DFT results

Formula & Symmetry & Functional & Magnetization M [μ_B/atom] \\
\hline
ScFeSi2 & Pbam & r²SCAN & 0.00 \\